DFT results

Formula; System; Theory; Remark; Work of cleaving inside the Al3Sc, leaving its interfacial layer attached [J/m²]
coincidence interface of Al3Sc(111) with Si-terminated 3C-SiC(111); domain-matched at 4:13 surface unit cells, 13.9° twist, SiC carrying strains of 4.1% and 4.1%; r²SCAN; "not checked against measurements; an idealized interface; the partner is strained, as a thick film wouldn't be"; 2.27
the coincidence interface of Al3Sc(111) with N-terminated wurtzite AlN(000-1); matched at 4:13 surface cells, rotated by 13.9°, AlN strained by 3.2% and 3.2%; RPBE; "not checked against measurements; an idealized interface; a lower structure may exist"; 1.66